We ran BEEF-vdW + harmonic transition-state theory on rescaled rev-vdW-DF2 geometries and vibrations on outward diffusion of C at the Rh(100) surface (1.7 C atoms/nm², from its most stable site up to 2.15 Å deep to that on the surface) and found that its rate constant at 200 °C expressed as log₁₀(k/s⁻¹) is 7.5, its rate constant at 300 °C expressed as log₁₀(k/s⁻¹) is 8.5 and its rate constant at 400 °C expressed as log₁₀(k/s⁻¹) is 9.2.
When Y-doped polar orthorhombic ZrO2 (Pca2₁) with Y on 6.25% of cation sites and charge-compensating vacancies on 1.56% of O sites ((001) film, +3% biaxial strain, Zr30Y2O63 SQS cell, homogeneous polarization switching via Pbcm with O crossing the cation planes) is calculated with PBEsol (remark: not checked against measurements), the barrier height for polarization switching is 146.4 meV per formula unit, the total energy change on polarization reversal with the dopant configuration frozen is 3.4 meV per formula unit and the switched charge density along c divided by two (Ps) is 71.6 μC/cm².
When Si(CH3)(OC(CH3)(CHC(CH3)(O)))* → SiOC(CH3)(CHC(CH3)(O))* + CH3* on Ru(0001) is calculated with RPBE//rev-vdW-DF2, the energy barrier for the surface reaction from the adsorbed initial state is 1.70 eV.
When a two-atom system of uncharged Na and Bi in free space (lowest-energy state found, with respect to the isolated atoms) is calculated with scalar-relativistic ωB97M-V (remark: not checked against measurements), the interaction energy at a separation of 0.6 Å is 785.0 eV, the interaction energy at a separation of 0.7 Å is 471.3 eV and the interaction energy at a separation of 0.8 Å is 297.9 eV.
We ran rev-vdW-DF2 on the CH3C adlayer on the N-terminated ε-TaN(10-11) surface (1.12 nm² surface supercell) (remark: the surface itself rearranges; at best metastable in rev-vdW-DF2; lies above a mixture of thinner and denser layers in rev-vdW-DF2) and found that its work function at an adsorbate density of 8.9 nm⁻² is 3.21 eV and its mean net charge per adsorbate from Bader analysis, coverage 8.9 per nm² is -0.41 e.
When the Pd_Si defect in 4H-SiC (h configuration on the Si sublattice, M(q = -1) = 3 μ_B, M(q = -2) = 2 μ_B) is calculated with DD-r2SCAN + one-dimensional multiphonon theory with HSE06 coupling (remark: from an extrapolated curve; such values missed their lab check badly, and real capture can be far faster), the σn (direct multiphonon, 300 K, q = -1) is 1.7e-18 cm².
When scission of surface-bound CCHCHCC into surface-bound CHCHC and C2 on the Al/Sc termination of Al3Sc(111) is calculated with rev-vdW-DF2 (remark: not checked against measurements; the surface itself rearranges), the ΔE of reaction with adsorbates at infinite separation is -0.11 eV.
When the etch reaction HfO2(s) + 4 Htfac(g) → Hf(tfac)4(g) + 2 H2O(g) (tfac = trifluoroacetylacetonate) of crystalline HfO2 (space group P21/c) is calculated with HSE06-D3(BJ)//r2SCAN+rVV10 (remark: only r2SCAN+rVV10 has a lab check's verdict), the energy change of the overall reaction per etched atom is 0.04 eV.
We ran HSE06 on the C_i defect in polar orthorhombic HfO2 (space group #29) (remark: a lower state may be missing; a charge may not be stable; the host's gap may be too narrow; this method missed its lab check) and found that its (2+/+) CTL above the VBM is 3.30 eV, its (2+/+) CTL below the CBM is 2.77 eV, its (+/0) CTL above the VBM is 3.41 eV, its donor ionization energy (+/0) is 2.66 eV, its acceptor ionization energy (0/−) is 3.68 eV and its (0/−) CTL below the CBM is 2.39 eV.
When Sn on In's site in In3AlAs4 (space group P-43m) (an ordered alloy, with the pure elements as reservoirs) is calculated with HSE06 (remark: not checked against measurements), the energy of defect formation with the Fermi level at the gap centre is 0.36 eV, the thermodynamically stable charge state at EF = E_VBM + Eg/2 is 1 e and the formation energy at the VBM for charge state +1 is -0.15 eV.
We ran transition-state theory on r2SCAN+rVV10 (no better than guessing on published processes) on the initial uptake of (ethylcyclopentadienyl)(pyrrolyl)ruthenium with no inhibitor on bare Cu(111) versus methylated amorphous SiO2 (a model of SiOCH), with 2.8 Si-CH3 and 1.4 OH per nm² (gas-phase precursor at a pressure of 10 Pa) (remark: this method missed its lab check on sticking probabilities; first steps on ideal surfaces, not a film's selectivity; one patch of a glass that a learned potential made; the slab may have a lower form; this approach missed its lab check on selectivity; uptake on Cu(111) may be too high) and found that its log10 of the uptake rate ratio of Cu(111) to SiOCH at 150 °C is 13.9 and its log10 of the uptake rate ratio of Cu(111) to SiOCH at 350 °C is 6.5.
When the reaction C2H5O* + H2O → EtOH + OH* at a full inhibitor layer of ethanol (bound by EtOH → C2H5O* + ½ H2; 6.7 per nm²) on pristine (100) surface of TiN (1.78 nm² surface unit cell) is calculated with rev-vdW-DF2//r2SCAN+rVV10 (remark: r2SCAN+rVV10 missed its lab check on layers' densities and losses; the reference surface relaxed to a lower form), the activation barrier from the adsorbed state is 0.18 eV, the apparent barrier (transition state vs. separated reactants) is -0.73 eV, the reaction energy to the adsorbed products, relative to the separated reactants is -0.73 eV, the E(separated products) − E(separated reactants) is 0.45 eV and the desorption energy E_des of the gas-phase product is 1.18 eV.
When gaseous InMe(OSiH3) (name: methyl(siloxo)indium) is calculated with B2GP-PLYP-D3(BJ)//ωB97X-D3(BJ) (remark: not checked against measurements), the vertical ionization potential is 7.80 eV, the adiabatic ionization energy is 6.71 eV, the VEA is 1.59 eV, the adiabatic EA is 2.00 eV and the first VDE of the corresponding monoanion is 2.33 eV.
When the gas-phase reaction MnF3 → MnF2 + F is calculated with a collision-limit estimate on r2SCAN-D4//PBE0-D3(BJ) (remark: not checked against measurements), the log10 of the upper-bound first-order rate constant (s⁻¹) in the high-pressure limit at 200 °C is -22.9, the log10 of the upper-bound first-order rate constant (s⁻¹) in the high-pressure limit at 300 °C is -16.1 and the log10 of the upper-bound first-order rate constant (s⁻¹) in the high-pressure limit at 400 °C is -11.4.
We ran scalar-relativistic r2SCAN on a two-atom system of uncharged N and Fe in free space (lowest-energy state found, with respect to the isolated atoms) (remark: not checked against measurements) and found that its interaction energy at a separation of 0.9 Å is 28.18 eV, its interaction energy at a separation of 1 Å is 14.24 eV, its interaction energy at a separation of 1.1 Å is 6.145 eV, its interaction energy at a separation of 1.2 Å is 1.532 eV, its interaction energy at a separation of 1.3 Å is -1.098 eV and its interaction energy at a separation of 1.4 Å is -2.507 eV.
When a free-standing (011) film of 8 cation layers cut from polar orthorhombic (Pca21) ZrO2 (polar axis c, with 1 × (O replaced by NH) on each face per 38 Å² cell, faces named by its polarization as cut) is calculated with r2SCAN+rVV10 (remark: not checked against measurements; the film left that phase as it relaxed, and what it became depends on the search; rough, as the bare film leaves this phase), the energy of reaction of the bare film with NH3 to release H2O, per O replaced by NH (exothermic if negative) is 1.214 eV.
We ran HSE06 on an O vacancy near the interface of amorphous SiO2 on amorphous InGaZnO4 (model 2) (4.4 Å into the amorphous SiO2 from interface 2, at a site bonded to 2 Si) (remark: one site in one model) and found that its total spin moment in charge state +2 is 0.00 μ_B and its shortest distance between Si atoms on opposite sides of the vacancy, charge state +2 is 5.06 Å.
We ran transition-state theory on optB88-vdW//r2SCAN+rVV10 on tetrakis(dimethylamido)hafnium adsorbed on a full inhibitor layer of butyltrihydroxysilane (bound by Si(nBu)(OH)3 + NH2* → SiC4H11O3* + NH3; 3.4 per nm²) on amorphous Si3N4 film surface with NH2 and NH site densities of 4.3 and 4.3 nm⁻², respectively (1.16 nm² surface unit cell) (remark: not checked against measurements; one patch of a glass that a learned potential made; the slab has a lower form; with estimated vibrations) and found that its Arrhenius E_des for intact molecular desorption at 250 °C is 0.97 eV, its 150 °C rate constant for desorption as the intact molecule, as log10(k/s⁻¹) is 7.5, its 250 °C rate constant for desorption as the intact molecule, as log10(k/s⁻¹) is 9.8 and its 350 °C rate constant for desorption as the intact molecule, as log10(k/s⁻¹) is 11.2.
We ran PBEsol (partly with r2SCAN force constants) + T-matrix and Boltzmann transport on the Sb_Ga defect in α-Ga2O3 (space group #167) (charge q = 0, n_def = 1×10²⁰ cm⁻³) (remark: the same calculation in r2SCAN missed its lab check) and found that its mode-averaged phonon-defect scattering rate at ν = 1.5 THz is 1.6 ns⁻¹, its mode-averaged phonon-defect scattering rate at ν = 2 THz is 6.4 ns⁻¹, its mode-averaged phonon-defect scattering rate at ν = 3 THz is 110 ns⁻¹, its mode-averaged phonon-defect scattering rate at ν = 4 THz is 83 ns⁻¹, its mode-averaged phonon-defect scattering rate at ν = 6 THz is 53 ns⁻¹ and its mode-averaged phonon-defect scattering rate at ν = 8 THz is 110 ns⁻¹.
We ran r2SCAN+rVV10 on the reaction HfCp2Me2 → Hf(C5H5)2Me* + Me* (HfCp2Me2 = bis(cyclopentadienyl)dimethylhafnium) at a full inhibitor layer of acetylacetone (enol) (bound by Hacac → C5H7O2* + ½ H2; 2.7 per nm²) on clean W(110) (1.48 nm² surface unit cell) (remark: not checked against measurements; a product has no bond to the surface, and might desorb; other bonds change too; the inhibitors move aside, over an unknown barrier) and found that its reaction energy to the adsorbed products, relative to the separated reactants is 0.20 eV.
When an O atom (bonded to 3 Ga at 1.87 to 1.98 Å) in indium gallium oxide (amorphous, 3 In per 1 Ga) (melt-quench model no. 1, without defects) is calculated with r2SCAN with semicore states (remark: such values missed their lab check; a learned potential made the glass), the ¹⁷O quadrupolar coupling constant C_Q is 3.75 MHz.
We ran HSE06 on Al on Zn's site in wurtzite ZnO (space group P63mc) (in its lowest form at each charge) (remark: not checked against measurements) and found that its hydrostatic strain-induced shift in formation energy for charge state q = +1 at ΔV/V = -1.5%, with EF at the valence band maximum is -33 meV, its hydrostatic strain-induced shift in formation energy for charge state q = +1 at ΔV/V = +1.5%, with EF at the valence band maximum is 30 meV, its formation enthalpy change of the defect in charge state +1 with -2% equibiaxial strain in the (001) plane, Fermi energy at the valence-band edge is -14 meV, its formation enthalpy change of the defect in charge state +1 with +2% equibiaxial strain in the (001) plane, Fermi energy at the valence-band edge is 17 meV, its strain-induced shift in formation energy for charge state q = +1 with EF at the valence band maximum, uniaxial stress along [100], ε = -1% is 15 meV and its strain-induced shift in formation energy for charge state q = +1 with EF at the valence band maximum, uniaxial stress along [100], ε = +1% is 19 meV.
We ran RPBE on rescaled rev-vdW-DF2 geometries on C in place of one Mo atom 0.7 Å below the Mo(111) surface (C relaxes off the site) (remark: the same calculation in rev-vdW-DF2 missed its lab check on pure metals; a host atom moved far off its site; metastable, as a structure with a displaced host atom lies lower) and found that its ΔEf(C_Mo) vs. CH4(g) − 2 H2(g) and solid Mo is 2.52 eV and its solute segregation energy (zero at the corresponding site 5.2 Å deep, negative where this site is more stable) is -1.60 eV.
When (Al, Y)-codoped Hf0.5Zr0.5O2 in the antipolar Pbca structure (3.12% and 3.12% cation substitution, respectively, with compensating vacancies at 1.56% of O sites) (zero pressure, one Hf15Zr15AlYO63 SQS) is calculated with r2SCAN+rVV10 (remark: not checked against measurements), the calculated energy band gap (counting any defect levels) is 4.3 eV.
When amorphous InGaZnO4 containing an H_i defect (model 7 (168 atoms/cell), Fermi level at EC, reservoir ½H2) is calculated with r2SCAN (remark: a learned potential made the glass; not checked against measurements; the trap may ionise in a larger cell; includes a lasting rearrangement of the glass), the formation energy of a hydroxyl with two nearby trapped electrons at the most stable site in charge state -1 is 0.36 eV.
We ran r2SCAN on the Vac_O–S_O center in α-quartz SiO2 (space group #154) (defect charge of 0) and found that its net atomic charge from Bader analysis for one Si atom 4.4 Å from the center of the defect is 3.23 e.
When planar-constrained hexagonal h-ZnO with 50% of the cations replaced by Mg (lattice-matched in plane to wurtzite (0001), biaxially strained by -3%, one SQS supercell (Zn24Mg24O48)) is calculated with r2SCAN+rVV10, the mean Zn charge state from Bader partitioning, positive for electron loss is 1.25 e, the mean Mg charge state from Bader partitioning, positive for electron loss is 1.73 e and the mean O charge state from Bader partitioning, positive for electron loss is -1.49 e.
We ran r2SCAN+rVV10 on anatase TiO2 with 1 Ba for Ti and 2 F for O in 8 formula units (lowest arrangement found, stress-free, space group P-42m) (remark: not checked against measurements) and found that its lattice constant along the shortest axis is 3.798 Å, its length of the intermediate cell axis is 3.798 Å, its max(a, b, c) is 10.672 Å, its V/Z is 38.49 Å³ and its largest deviation of an atom from its ideal position is 0.99 Å.
When the reaction MoO2Cl2 → MoO2Cl* + Cl* at a full inhibitor layer of (dimethylamino)trimethylsilane (bound by SiMe3(NMe2) → SiC5H14N* + ½ H2; 2.0 per nm²), less one molecule per cell, on bare Co(0001) (1.47 nm² cell) is calculated with r2SCAN+rVV10 (remark: not checked against measurements), the reaction energy to the adsorbed products, relative to the separated reactants is -3.43 eV.
We ran HSE06 on the C_N defect in ordered Ga0.125Al0.875N (space group #8) (ordered alloy, substitution at a 2a site surrounded by 3 aluminum and 1 gallium atoms, on average 1.91 Å away) (remark: the host's gap may be too narrow; not checked against measurements) and found that its (+/0) CTL above the VBM is 0.61 eV, its donor ionization energy (+/0) is 4.62 eV, its acceptor ionization energy (0/−) is 1.53 eV and its (0/−) CTL below the CBM is 3.70 eV.
We ran ωB97X-D3(BJ) on gaseous SbO2Br (name: bromodioxoantimony) and found that its ZPVE is 0.162 eV.
We ran CCSD(T)//PBE0-D3(BJ) on the gas-phase reaction ZrCp2Me2 + H2O → ZrCpMe2(OH) + CpH (remark: not checked against measurements) and found that its ΔH_rxn at 298 K is 45.6 kJ mol⁻¹.